formula  symmetry  system  theory  lattice thermal conductivity κL in the c direction at room temperature from the phonon BTE with the r2SCAN functional [W/mK]
DyInO3  R-3  temperature: 300  r2SCAN  9.31
BeSiAs2  Pmc21  temperature: 300  r2SCAN  99.19